DFT results

Q: What does MS2 give for a neutral missing Cd atom (VCd) in OsCd2C6N6 in P-31m, trigonal (supercell size: 30 atoms, reference: pure elements) (remark: doubtful: it includes the strain energy of another functional's geometry)?
A: The E_form is 5.07 eV.

Task: estimate the DD-RSH-CAM result for CsAgO in I4/mmm.
Answer: calculated maximum gap around the Fermi energy 4.251 eV and calculated ε(lowest unoccupied) − ε(highest occupied) 4.251 eV

Task: estimate the r²SCAN result for a (11-20) film of TiTaZnC (thickness t ≈ 9 Å (ordered-cell indices)).
Answer: E_vac − EF 3.22 eV

Task: estimate the rVV10 result for a neutral missing Ga atom (VGa) (site 4 of 4) in InGa2AlSe4 in P3m1, trigonal (supercell size: 48 atoms, reference: pure elements).
Answer: E_form 2.27 eV

Q: What does HSE06 give for a neutral missing Ti atom (VTi) in ZnTiF6 in P-31c, trigonal (48-atom supercell)?
A: The calculated ε(lowest unoccupied) − ε(highest occupied) is 3.162 eV, the net spin magnetisation per cell is 4 Bohr magnetons and the highest spin moment of any atom is 0.874 Bohr magnetons.

Task: estimate the r²SCAN result for Ir2Co3PtAl2 in Pmmm, orthorhombic.
Answer: DOS within ~0.4 eV of EF 0.558 states/eV per atom, spin polarisation in the vicinity of the Fermi level -43.12 % and highest spin moment of any atom 1.968 Bohr magnetons

Q: What does PBEsol+D3 give for GaS2 in P-1 (remark: doubtful: it includes the strain energy of another functional's geometry)?
A: The formation energy is -0.54 eV atom⁻¹.

Task: estimate the r2SCAN+SOC result for neutral antisite Al on the Au sublattice (AlAu) (8-fold site) in Ca2Au3Zn4Al in P-4m2, tetragonal (30-atom supercell).
Answer: DOS within ~0.4 eV of EF 0.399 states/eV per atom

Q: What does HISS+SOC give for CaYPt2 in P4/mmm, tetragonal?
A: The calculated bandgap is 0.00 eV.

Task: estimate the r²SCAN result for a (11-20) slab of MnNi3Ga2 in P-3m1, trigonal (8.1 Å thin film).
Answer: net magnetic moment μ 0.82 μB/atom

Q: What does PBEsol give for the (100) surface of LaRu2SiAs in I4mm (8.4 Å film)?
A: The DOS within ~0.2 eV of EF is 0.539 states/eV per atom.

Q: What does HSE06 give for a sheet of InSb5Se4Te5 (remark: doubtful)?
A: The ionization potential (IP) is 5.32 eV.

Q: What does PBEsol give for SnGe6Se3S2Te2 in Imm2 (remark: doubtful: the cell and its end members may not have kept one structure)?
A: The ΔE_mix vs. Imm2 SnGe6Se5Te2 and Imm2 SnGe6S5Te2 is 1.183 meV/atom.

Q: What does r²SCAN give for neutral antisite Zr on the Ru sublattice (Zr_Ru) (14-fold site) in ZrV4Ru5 in P4/mmm, tetragonal (supercell size: 40 atoms, reference: pure elements)?
A: The E_form is 0.89 eV.

Task: estimate the vdW-DF result for Y2Cu4AlGe3 in P-4m2, tetragonal.
Answer: DOS within ~0.4 eV of EF 0.329 states/eV per atom

Q: What does PBEsol give for the (010) surface of ZrMo2B4 in Immm (8.2 Å film)?
A: The γ_surf is 3.76 J m-2.

Task: estimate the PBEsol result for a (1 0 0) slab of VRu4Ge3 in I4/mmm, tetragonal (6.3 Å thin film).
Answer: net magnetic moment μ 0.00 μB/atom

Task: estimate the HISS result for Sc4NbCo5 in P4/mmm, tetragonal.
Answer: calculated bandgap 0.00 eV

Task: estimate the HSE06 result for neutral N in an interstitial position (N_i) in SrPdRhGe2 in P4/nmm, tetragonal (supercell size: 30 atoms, reference: pure elements) (remark: doubtful: it includes the strain energy of another functional's geometry).
Answer: E_form 1.16 eV

Task: estimate the vdW-DF-C09 result for a (11-20) slab of Ba2AuCuAs2 in P-6m2, hexagonal (6.6 Å thin film).
Answer: E_vac − E_CBM 3.16 eV

Q: What does r²SCAN give for I substituting for S in LaAuSTe in Pbcm (1 in 8)?
A: The substitution energy is 1.52 eV.

Q: What does r²SCAN give for neutral antisite Sb on the Ga sublattice (SbGa) (3-fold site) in Ga2B5P6Sb in R3m, rhombohedral (supercell size: 42 atoms, reference: pure elements)?
A: The E_form is 3.38 eV.

Task: estimate the MACE-MPA-0+D3(BJ) (machine-learned potential) result for ordered In0.2Ga0.8P in R3m, rhombohedral.
Answer: elastic tensor component C44 32.98 GPa, isotropic Poisson ratio (VRH) 0.294, calculated Vickers hardness (empirical relation) 5.748 GPa, aggregate compressional wave velocity VP 5.533 km s⁻¹, transverse acoustic velocity vT in polycrystalline form 2.987 km s⁻¹ and elastic-constant Debye temperature TD 357.8 K

Task: estimate the HSE06 result for the (10-10) surface of SrPtIn in P-62m (13.1 Å film) (remark: doubtful: it includes the strain energy of another functional's geometry).
Answer: γ_surf 0.77 J m-2